Calculations on Ti2TaSiGe5 (space group C2) with r²SCAN+D3(BJ) yield a mean density of states in a window of roughly ±0.4 eV centred on E_F of 0.310 states/eV per atom and an energy of mixing ΔE_mix (reference states: Ti₂TaGe₆ and Ti₂TaSi₆, both in space group C222) of 8.573 meV atom⁻¹.
With MS-B86bl, we obtain for Mo₂NbSe₈Ta (space group Cm, #8) a mean density of states in a window of roughly ±0.4 eV centred on E_F of 0.519 states/eV per atom.
With PBEsol, we obtain for neutral interstitial H (Hᵢ) in Cd₄FeOSe₄ (space group I4̄, #82) (30-atom host supercell) a mean density of states in a window of roughly ±0.4 eV centred on E_F of 0.306 states/eV per atom, a DOS spin polarization near E_F of -93.60 %, a net spin magnetization integrated over the cell of 11.04 Bohr magnetons and a maximum spin magnetic moment on a single atom of 3.049 Bohr magnetons.
With PBEsol, we obtain for a neutral vacancy on the Al sublattice (V_{Al}) in AlCuLaSi₂ (space group I4̄m2, #119) (25-atom host supercell) a mean density of states in a window of roughly ±0.4 eV centred on E_F of 0.429 states/eV per atom.
With HSE06, we obtain for a substitutional In impurity at the Zn site (In_{Zn}) in Ge₂Rh₄Zn (space group P4/mmm, #123) (on 1 of 4 sublattice sites) a mean density of states in a window of roughly ±0.4 eV centred on E_F of 0.258 states/eV per atom.
With PBEsol, we obtain for a neutral W vacancy in WSiC2 (space group R3m) (28-atom cell) a mean density of states in a window of roughly ±0.4 eV centred on E_F of 0.379 states/eV per atom.
With HSE12s, we obtain for HfIrNiZr (space group F4̄3m, #216) a mean density of states in a window of roughly ±0.4 eV centred on E_F of 0.621 states/eV per atom.
Calculations on a substitutional F impurity at the N site (F_{N}) in δ′-niobium mononitride (space group P6₃/mmc, #194) (x_F = 5.56%) with PBEsol yield a mean density of states in a window of roughly ±0.4 eV centred on E_F of 0.271 states/eV per atom.